## La2In3Ga [Fmmm]
r2SCAN results
ħω_p: 3.45 eV
rms Fermi velocity ⟨v_F²⟩^(1/2): 5.30 ×10⁵ m/s
ρ0 × λ: 23.1 ×10⁻¹⁶ Ω m²
ωp,min: 2.86 eV
ħω_p (max): 3.82 eV
ρ × λ (best axis): 19.2 ×10⁻¹⁶ Ω m²

## ZrNi3Si2 [C2/m]
r2SCAN results
second-order elastic constant C11: 333 GPa
second-order elastic constant C12: 126 GPa
second-order elastic constant C13: 142 GPa
second-order elastic constant C22: 305 GPa
second-order elastic constant C23: 147 GPa
second-order elastic constant C33: 263 GPa

## Sr3Ca4Sn3N2 [Cmmm], 119Sn Mössbauer spectrum
r2SCAN results
average isomer shift relative to CaSnO3 or SnO2: 1.94 mm/s

## LiHC2O2 [P-1]
r2SCAN+SOC results
spin splitting of the valence band: 0.00 meV
valence-band spin-splitting coefficient α: 0.00 eV Å
conduction-band spin splitting Δc: 0.00 meV
spin-splitting coefficient α for conduction electrons: 0.00 eV Å

## Y2Be2GeO7 [P-42_1m]
r2SCAN results
B/G ratio: 1.87
compressional wave velocity: 7.65 km/s
sound velocity vT (shear mode): 4.27 km/s
Debye velocity: 4.76 km/s
θD: 639 K
κ_min: 1.8 W/(m K)

## YCu2Ga5 [Immm]
r2SCAN results
CIELAB lightness L*: 87
CIELAB a*: -2
yellowness (b*): 1
CIE 1976 a,b chroma: 2

## BaGaF6 [R-3m]
r2SCAN results
volume-normalised absorption cross-section of a small spherical particle in water over 400–700 nm: 1.3 μm²/μm³
volume-normalised absorption cross-section of a small spherical particle in water over 700–1350 nm: 14 μm²/μm³

## TbPt4In [F-43m]
r2SCAN results
indium 5p occupation number per atom: 1.9
occupied In 5p band center relative to the Fermi level: -4.25 eV

## Ba3Ag2Ga9 [Immm]
r2SCAN results
ħω_p: 3.21 eV
rms Fermi velocity ⟨v_F²⟩^(1/2): 5.48 ×10⁵ m/s
ρ0 × λ: 27.5 ×10⁻¹⁶ Ω m²
ωp,min: 2.79 eV
ħω_p (max): 3.44 eV
ρ × λ (best axis): 23.9 ×10⁻¹⁶ Ω m²

## Sr3AlTi2O9 [P-3m1]
r2SCAN results
shear modulus of elasticity: 111 GPa
modulus of elasticity: 277 GPa
Poisson ratio: 0.24
calculated density: 5.05 g/cm^3
bulk modulus: 180 GPa
A^U: 0.02

## C26H26N2S4 [P1]
r2SCAN+rVV10 results
average net Bader charge per C atom: 0.01 e
average net Bader charge per H atom: 0.03 e
average net Bader charge per N atom: -1.04 e
average net Bader charge per S atom: 0.22 e

## CsNaSbCl6 [P312]
r2SCAN+rVV10 shifted to the HSE06 gap results
n(E ⊥ c) at 589 nm: 1.80
refractive index nc at 589 nm: 1.78

## Rb4IrSbCl12 [P4/mmm]
r2SCAN+rVV10 results
DOS at EF: 0.23 per eV per atom

## KAlSn2F8 [P-1]
r2SCAN results
shortest Al–F bond length: 1.78 Å
shortest Sn–F bond length: 2.13 Å
shortest K–F bond length: 2.73 Å

## RbPb2Br5 [I4/mcm]
r2SCAN+rVV10 results
shear modulus of elasticity: 12.2 GPa
modulus of elasticity: 30.6 GPa
Poisson ratio: 0.25
calculated density: 5.88 g/cm^3
bulk modulus: 19.5 GPa
A^U: 0.53

## CsK2OsO4 [I-4m2]
r2SCAN results
absolute value of the nuclear quadrupole coupling constant of oxygen: 6.19 MHz
maximum oxygen nuclear quadrupole resonance (NQR) frequency: 1.84 MHz